A N substitutional in alpha-Ge (net charge -1 e) was studied in DFT (PBEsol) (remark: from a small supercell, whose images affect the defect strongly; the host's gap nearly or wholly closes in this functional; the force constants are rough), where its force constant k of the N–Ge stretch (4 nearest Ge atoms) equals 2.3 eV/Å².
the H2O2 + SiH2(SiH3)2 reaction yielding SiH2(OOH)(SiH3) + SiH4 in water (1 M in pure H2O, no dissociation, no explicit solvent waters) was studied in r2SCAN-D4/SMD//B3LYP-D4 (remark: checked against only a few measurements), where its ΔG at 25 °C equals -50.4 kJ/mol.
Within ωB97M-V//ωB97X-D3(BJ), the gas-phase dissociative electron attachment e⁻ + styrene → Ph + C2H3⁻ (remark: not checked against measurements) is found to have a thermochemical threshold at 0 K of 4.24 eV.
the gas-phase reaction GaCl3(py) → GaCl3 + pyridine (py: pyridine) was studied in a collision-limit estimate on PBE0-D3(BJ) (remark: not checked against measurements), where its common logarithm of an upper bound on the high-pressure-limit rate constant in s⁻¹ at 200 °C equals 2.0, its common logarithm of an upper bound on the high-pressure-limit rate constant in s⁻¹ at 300 °C equals 4.8 and its common logarithm of an upper bound on the high-pressure-limit rate constant in s⁻¹ at 400 °C equals 6.7.
Ge-site Sn in α-quartz GeO2 was studied in r2SCAN with HSE06 band edges + a polaron self-interaction correction (remark: such peaks were too low in GaN), where its emission peak energy for radiative electron capture in charge state +1 equals 3.17 eV.
Within ωB97M-V//ωB97X-D3(BJ), electron-impact ion-pair formation from gas-phase MoSF2 giving MoF2⁺ and S⁻ (remark: not checked against measurements; unsure, as CCSD(T) disagrees) is found to have a thermochemical threshold at 0 K of 11.05 eV.
Si-site Co in 4H-SiC (4H structure, defect on Si_h with net charge -2 and 3 unpaired electrons, carrier scattering not included, 1e20 defects per cm³) was studied in PBEsol (partly with r2SCAN force constants) + T-matrix and Boltzmann transport (remark: the same calculation in r2SCAN missed its lab check on dopants that give free carriers; the defect's scattering is probably a little low; leaves out scattering by the defect's spin or reorientation; from a small supercell, whose images affect the defect strongly), where its average phonon-defect scattering rate at 2 THz due to force-constant changes only equals 0.078 ns⁻¹, its average phonon-defect scattering rate at 3 THz due to force-constant changes only equals 0.42 ns⁻¹, its average phonon-defect scattering rate at 4 THz due to force-constant changes only equals 1.5 ns⁻¹, its average phonon-defect scattering rate at 6 THz due to force-constant changes only equals 17 ns⁻¹, its average phonon-defect scattering rate at 8 THz due to force-constant changes only equals 120 ns⁻¹ and its average phonon-defect scattering rate at 12 THz due to force-constant changes only equals 89 ns⁻¹.
Within r2SCAN+rVV10, a surface Hf atom (bonded to 6 O, and to Cl of the adsorbate; 3.1 Å below the adsorbate-free surface's top heavy atom) beside intact adsorbed SiCl4 on amorphous HfO2 with a surface OH density of 6.7 nm⁻² (θ = 0.84 nm⁻²) (remark: one small patch, and a learned potential made the glass; at best metastable, as a reacted form is lower) is found to have a smallest bonded Hf–O distance of 2.05 Å, a longest Hf–O bond of 2.21 Å and a Hf(surface)-Cl(adsorbate) bond distance of 2.67 Å.
the reaction Rh(CH2CHCH2)2* → Rh(CH2CHCH2)(CH2CCH2)* + H* on Si-terminated MnP-type RhSi(011) (axes b < a < c) was studied in r2SCAN+rVV10//rev-vdW-DF2 (remark: the same calculation in rev-vdW-DF2 missed its lab check; the barrier may be too low, as DFT didn't follow the whole path), where its forward activation barrier from the adsorbed reactant equals 1.15 eV.
Within r2SCAN + a Boltzmann size-effect model, phi-AgIn2 (space group I4/mcm) ((111) top surface, current along [10-1], single crystal with fully diffuse surfaces) (remark: not checked against measurements; its bulk resistivity comes from a calculation that missed its lab check) is found to have a resistivity of a 5 nm wide square wire at 295 K of 34.3 μΩ cm, a resistivity of a 10 nm wide square wire at 295 K of 23.3 μΩ cm and a resistivity of a 20 nm wide square wire at 295 K of 17.9 μΩ cm.
La on Ba's site in tetragonal BaTiO3 (space group P4mm) (in the growth that favours it most, with chemical potentials relative to the elements of -2.74 eV for La and -1.7 eV for Ba) was studied in r2SCAN with HSE06 band edges + a hydrogenic model with r2SCAN's band mass (remark: the perfect host is probably unstable at 0 K; not checked against measurements), where its formation energy in the 0 charge state with the Fermi level at the valence band maximum equals 0.07 eV.
A surface Co atom (bonded to 9 Co, and to C and O of the adsorbate; 0.1 Å above the adsorbate-free surface's top heavy atom) beside intact adsorbed MeCHO on clean (0001) surface of cobalt (θ = 1.19 nm⁻²) was studied in PBEsol ΔSCF on r2SCAN+rVV10 geometries (remark: about the mean of a spin-split line), where its cobalt 2p3/2 core-electron binding energy shift (ΔCEBE) from the same level in the substrate equals -0.03 eV.
tin interstitial in amorphous Ta36Si14N50 (starting positions at the largest voids, after relaxation, mean over sites) was studied in DFT (r2SCAN) (remark: this method missed its lab check; a learned potential made the glass; other atoms move most in some hops; the glass settled further at some sites; single hops understate the barrier to diffusion), where its lowest barrier for a single hop equals 2.48 eV and its E_sol(TS) of the lowest-barrier hop, ref. bulk Sn equals 4.38 eV.
the gas-phase dissociation AlMe2(OMe)⁺ → AlMe(OMe) + CH3⁺ was studied in ωB97M-V//ωB97X-D3(BJ) (remark: not checked against measurements), where its energy change on dissociation at 0 K equals 4.30 eV.
Within r2SCAN+rVV10, the reaction RuCp2 → C10H9Ru* + H* (by C-H scission, on the surface's metal atoms; RuCp2 = bis(cyclopentadienyl)ruthenium) on bare TiN(100) (1.16 nm² cell) (remark: not checked against measurements; a structure isn't fully relaxed) is found to have a final-state energy with products adsorbed, relative to reactants at infinite separation of 0.62 eV.
Within r2SCAN + SOC + Boltzmann transport with a constant mean free path, HfOs2 (space group #194) (at the r2SCAN equilibrium geometry) (remark: the same calculation in r2SCAN missed its lab check) is found to have a single-band carrier concentration at 295 K from the absolute value of the mean RH of 2.12 ×10²² cm⁻³ and a Hall mobility per nm of mean free path at 295 K of 1.45 cm2/V·s.